Simulation summary

According to r2SCAN, Ba6In2P (P21/c, monoclinic) has an electrons per atom (filled shells, Ba 5p) of 6.0, a band centre from the Fermi level (filled shells, Ba 5p) of -14.34 eV, an electrons per atom (filled shells, In 5s) of 1.7, a band centre from the Fermi level (filled shells, In 5s) of -4.80 eV, an electrons per atom (filled shells, In 5p) of 3.2 and a band centre from the Fermi level (filled shells, In 5p) of -0.66 eV.